Simulation summary

We ran r2SCAN+rVV10 on the (0001) surface of akimotoite (magnesium metasilicate) (9.1 Å thick film) and found that its ionization potential is 5.49 eV.